Computed values

Task: estimate the scalar-relativistic Hartree-Fock result for the isolated neutral Sc–Mn diatomic system (lowest state identified, atoms colliding head-on, vs. initial relative kinetic energy) (remark: not checked against measurements).
Answer: closest-approach distance at 10 eV 1.557 Å, closest-approach distance at 30 eV 1.205 Å, closest-approach distance at 100 eV 0.909 Å, closest-approach distance at 300 eV 0.696 Å, closest-approach distance at 1000 eV 0.501 Å and closest-approach distance at 3000 eV 0.3341 Å

Q: What does scalar-relativistic PBE0 give for the isolated neutral Mo–Lu diatomic system (lowest state identified, atoms colliding head-on, vs. initial relative kinetic energy) (remark: not checked against measurements)?
A: The closest-approach distance at 1000 eV is 0.699 Å and the closest-approach distance at 3000 eV is 0.517 Å.

Q: What does scalar-relativistic ωB97M-V give for the isolated neutral O–Sn diatomic system (lowest state identified, atoms colliding head-on, vs. initial relative kinetic energy) (remark: not checked against measurements)?
A: The closest-approach distance at 1000 eV is 0.4672 Å and the closest-approach distance at 3000 eV is 0.3014 Å.

Q: What does scalar-relativistic Hartree-Fock give for an isolated pair of neutral He and In atoms (lowest electronic state found, head-on collision, by centre-of-mass energy) (remark: not checked against measurements)?
A: The closest-approach distance at 1000 eV is 0.281 Å and the closest-approach distance at 3000 eV is 0.1588 Å.

Q: What does scalar-relativistic LDA give for an isolated pair of neutral B and P atoms (lowest electronic state found, head-on collision, by centre-of-mass energy) (remark: not checked against measurements)?
A: The closest-approach distance at 1000 eV is 0.2751 Å and the closest-approach distance at 3000 eV is 0.1504 Å.

Task: estimate the scalar-relativistic Hartree-Fock result for the isolated neutral F–Zn diatomic system (lowest state identified, atoms colliding head-on, vs. initial relative kinetic energy) (remark: not checked against measurements).
Answer: closest-approach distance at 1000 eV 0.403 Å and closest-approach distance at 3000 eV 0.2607 Å

Q: What does scalar-relativistic Hartree-Fock give for the isolated neutral Ar–Os diatomic system (lowest state identified, atoms colliding head-on, vs. initial relative kinetic energy) (remark: not checked against measurements)?
A: The closest-approach distance at 300 eV is 0.844 Å, the closest-approach distance at 1000 eV is 0.606 Å and the closest-approach distance at 3000 eV is 0.428 Å.

Q: What does scalar-relativistic r2SCAN give for the isolated neutral Zr–Ta diatomic system (lowest state identified, atoms colliding head-on, vs. initial relative kinetic energy) (remark: not checked against measurements; r2SCAN's free Zr atom has a configuration that isn't the lowest in CCSD(T); lacks spin-orbit coupling, which matters here)?
A: The closest-approach distance at 1 eV is 1.754 Å, the closest-approach distance at 3 eV is 1.697 Å, the closest-approach distance at 10 eV is 1.574 Å, the closest-approach distance at 30 eV is 1.396 Å and the closest-approach distance at 100 eV is 1.159 Å.

Q: What does scalar-relativistic ωB97M-V give for the isolated neutral Ca–Ba diatomic system (lowest state identified, atoms colliding head-on, vs. initial relative kinetic energy) (remark: not checked against measurements)?
A: The closest-approach distance at 3000 eV is 0.422 Å.

Q: What does scalar-relativistic r2SCAN give for an isolated pair of neutral Ru and Os atoms (lowest electronic state found, head-on collision, by centre-of-mass energy) (remark: not checked against measurements)?
A: The closest-approach distance at 300 eV is 0.951 Å, the closest-approach distance at 1000 eV is 0.725 Å and the closest-approach distance at 3000 eV is 0.533 Å.

Q: What does scalar-relativistic LDA give for the isolated neutral Li–Nb diatomic system (lowest state identified, atoms colliding head-on, vs. initial relative kinetic energy) (remark: not checked against measurements)?
A: The closest-approach distance at 1000 eV is 0.3132 Å and the closest-approach distance at 3000 eV is 0.1802 Å.

Task: estimate the scalar-relativistic ωB97M-V result for the isolated neutral Rh–Bi diatomic system (lowest state identified, atoms colliding head-on, vs. initial relative kinetic energy) (remark: not checked against measurements).
Answer: closest-approach distance at 300 eV 1.014 Å, closest-approach distance at 1000 eV 0.759 Å and closest-approach distance at 3000 eV 0.557 Å

Task: estimate the scalar-relativistic ωB97M-V result for the isolated neutral Ag–Sb diatomic system (lowest state identified, atoms colliding head-on, vs. initial relative kinetic energy) (remark: not checked against measurements).
Answer: closest-approach distance at 1000 eV 0.720 Å and closest-approach distance at 3000 eV 0.521 Å

Q: What does scalar-relativistic PBE0 give for the isolated neutral Ca–Xe diatomic system (lowest state identified, atoms colliding head-on, vs. initial relative kinetic energy) (remark: not checked against measurements)?
A: The closest-approach distance at 1000 eV is 0.610 Å and the closest-approach distance at 3000 eV is 0.4189 Å.

Task: estimate the scalar-relativistic r2SCAN result for an isolated pair of neutral As and I atoms (lowest electronic state found, head-on collision, by centre-of-mass energy) (remark: not checked against measurements).
Answer: closest-approach distance at 1 eV 1.962 Å, closest-approach distance at 3 eV 1.877 Å, closest-approach distance at 10 eV 1.700 Å, closest-approach distance at 30 eV 1.470 Å, closest-approach distance at 100 eV 1.171 Å and closest-approach distance at 300 eV 0.914 Å

Q: What does scalar-relativistic Hartree-Fock give for a neutral F atom interacting with a second neutral F atom in vacuum (lowest state identified, atoms colliding head-on, vs. initial relative kinetic energy) (remark: not checked against measurements)?
A: The closest-approach distance at 3 eV is 1.135 Å, the closest-approach distance at 10 eV is 0.964 Å, the closest-approach distance at 30 eV is 0.802 Å, the closest-approach distance at 100 eV is 0.616 Å, the closest-approach distance at 300 eV is 0.448 Å and the closest-approach distance at 1000 eV is 0.2805 Å.

Task: estimate the scalar-relativistic r2SCAN result for the isolated neutral He–Ca diatomic system (lowest state identified, atoms colliding head-on, vs. initial relative kinetic energy) (remark: not checked against measurements).
Answer: closest-approach distance at 1 eV 1.854 Å, closest-approach distance at 3 eV 1.491 Å, closest-approach distance at 10 eV 1.164 Å, closest-approach distance at 30 eV 0.856 Å, closest-approach distance at 100 eV 0.557 Å and closest-approach distance at 300 eV 0.3665 Å

Q: What does scalar-relativistic MP2 give for the isolated neutral Ne–Ni diatomic system (lowest state identified, atoms colliding head-on, vs. initial relative kinetic energy) (remark: not checked against measurements; less sure, as one determinant describes the pair poorly)?
A: The closest-approach distance at 1 eV is 1.818 Å.

Q: What does scalar-relativistic LDA give for the isolated neutral P–Te diatomic system (lowest state identified, atoms colliding head-on, vs. initial relative kinetic energy) (remark: not checked against measurements)?
A: The closest-approach distance at 1000 eV is 0.568 Å and the closest-approach distance at 3000 eV is 0.3821 Å.

Task: estimate the scalar-relativistic ωB97M-V result for an isolated pair of neutral Cr and Sn atoms (lowest electronic state found, head-on collision, by centre-of-mass energy) (remark: not checked against measurements).
Answer: closest-approach distance at 1000 eV 0.610 Å and closest-approach distance at 3000 eV 0.430 Å

Task: estimate the scalar-relativistic LDA result for an isolated pair of neutral Ar and Nb atoms (lowest electronic state found, head-on collision, by centre-of-mass energy) (remark: not checked against measurements).
Answer: closest-approach distance at 1 eV 2.052 Å, closest-approach distance at 3 eV 1.875 Å, closest-approach distance at 10 eV 1.622 Å, closest-approach distance at 30 eV 1.351 Å, closest-approach distance at 100 eV 1.052 Å and closest-approach distance at 300 eV 0.804 Å

Task: estimate the scalar-relativistic PBE0 result for an isolated pair of neutral P and Tc atoms (lowest electronic state found, head-on collision, by centre-of-mass energy) (remark: not checked against measurements).
Answer: closest-approach distance at 1000 eV 0.531 Å and closest-approach distance at 3000 eV 0.3611 Å

Q: What does scalar-relativistic Hartree-Fock give for an isolated pair of neutral Mo and Sb atoms (lowest electronic state found, head-on collision, by centre-of-mass energy) (remark: not checked against measurements)?
A: The closest-approach distance at 1000 eV is 0.707 Å and the closest-approach distance at 3000 eV is 0.505 Å.

Task: estimate the scalar-relativistic PBE0 result for the isolated neutral Li–Cl diatomic system (lowest state identified, atoms colliding head-on, vs. initial relative kinetic energy) (remark: not checked against measurements).
Answer: closest-approach distance at 1000 eV 0.2298 Å and closest-approach distance at 3000 eV 0.120 Å